Calculations on ilmenite-type manganese metagermanate [R-3] with mBJ yield a calculated smallest direct gap of 3.198 eV.
Calculations on Ga3Al2As2Sb3 [Imm2] with HSE06@PBE yield a calculated smallest direct gap of 0.968 eV.
Calculations on LaYGa2O6 [R32] (at p = 10 GPa) with PBEsol yield a calculated smallest direct gap of 4.008 eV.
With PBE0@PBE, we obtain for HfZrS4 [P2/m] (biaxial ε_∥ = -2%, (100) plane) a calculated smallest direct gap of 2.414 eV.